r²SCAN predicts that an O atom (bonded to 2 Ga and 1 Zn; 2.85 Å from the defect) at an O vacancy holding one H (charge +1; as H on metal; the missing O was bonded to 1 Ga and 3 Zn; nearest metals Ga at 1.9 Å, Zn at 2.1 Å, Zn at 2.7 Å, Ga at 2.8 Å and Zn at 3.1 Å) in amorphous Ga-Zn-O with Ga:Zn = 1:1 (remark: such values missed their lab check; a learned potential made the glass) has an oxygen-17 quadrupolar coupling C_Q of 5.52 MHz and an EFG tensor asymmetry of 0.55.
r²SCAN gives an O atom (bonded to 2 In and 1 Ga at 1.86 to 2.11 Å) in amorphous In-Ga-Zn oxide (In:Ga:Zn = 1:1:2) (defect-free, quenched sample 7) (remark: such values missed their lab check; a learned potential made the glass) an oxygen-17 quadrupolar coupling C_Q of 4.52 MHz and an EFG tensor asymmetry of 0.26.
r²SCAN predicts that an O atom (bonded to 3 In and 1 Ga at 1.85 to 2.44 Å) in amorphous In-Ga-Zn-O (In:Ga:Zn = 2:1:2) (defect-free quenched configuration #7) (remark: such values missed their lab check; a learned potential made the glass) has an oxygen-17 quadrupolar coupling C_Q of 3.76 MHz and an EFG tensor asymmetry of 0.10.
LAK on r²SCAN geometries gives an O atom (bonded to 4 Zn; 3.81 Å from the defect) at interstitial H (charge -1; as a hydroxyl; nearest metals Zn at 2.3 Å, Zn at 2.3 Å, Zn at 2.6 Å, In at 2.6 Å and In at 2.6 Å) in amorphous In-Zn-O with In:Zn = 1:5 (remark: such values missed their lab check; a learned potential made the glass; metals trap two of the electrons, and in HSE06 such forms are almost never as stable as charge +1; the sign means little, as η is near 1) an oxygen-17 quadrupolar coupling C_Q of -2.12 MHz.
r²SCAN predicts that an O atom (bonded to 1 In, 2 Ga and 1 Zn; to 1 In, 1 Ga and 1 Zn without the defect; 3.76 Å from the defect) at an O vacancy (charge +2; the missing O was bonded to 1 In, 1 Ga and 2 Zn; nearest metals Zn at 2.6 Å, In at 2.6 Å, Ga at 2.7 Å, Zn at 2.8 Å and Ga at 3.2 Å) in amorphous In-Ga-Zn-O (In:Ga:Zn = 1:1:4) (remark: such values missed their lab check; a learned potential made the glass) has an oxygen-17 quadrupolar coupling C_Q of -2.54 MHz and an EFG tensor asymmetry of 0.40.
HSE06 on r²SCAN geometries predicts that an O atom (bonded to 1 In, 2 Ga and 1 Zn; 2.73 Å from the defect) at an O vacancy holding one H (charge +1; as H on metal; the missing O was bonded to 2 In, 1 Ga and 1 Zn; nearest metals Ga at 1.7 Å, In at 2.2 Å, In at 2.3 Å, Zn at 2.7 Å and Ga at 3.2 Å) in amorphous In-Ga-Zn-O (In:Ga:Zn = 3:1:1) (remark: such values missed their lab check; a learned potential made the glass; includes a lasting rearrangement of the glass) has an oxygen-17 quadrupolar coupling C_Q of -4.03 MHz.
HSE06 on r²SCAN geometries gives an O atom (bonded to 2 Ga and 1 Zn; 2.27 Å from the defect) at an O vacancy holding one H (charge +1; as H on metal; the missing O was bonded to 3 Ga; nearest metals Ga at 1.8 Å, Ga at 1.8 Å, Ga at 2.0 Å, Zn at 2.9 Å and Ga at 3.0 Å) in amorphous Ga-Zn-O with Ga:Zn = 5:1 (remark: such values missed their lab check; a learned potential made the glass) an oxygen-17 quadrupolar coupling C_Q of 5.20 MHz.
HSE06 on r²SCAN geometries predicts that an O atom (bonded to 4 Zn; 4.00 Å from the defect) at interstitial H (charge +1; as a hydroxyl; nearest metals Zn at 2.4 Å, Ga at 2.5 Å, Zn at 2.6 Å, Zn at 2.6 Å and Zn at 2.8 Å) in amorphous Ga-Zn-O with Ga:Zn = 1:5 (remark: such values missed their lab check; a learned potential made the glass; includes a lasting rearrangement of the glass) has an oxygen-17 quadrupolar coupling C_Q of -1.88 MHz.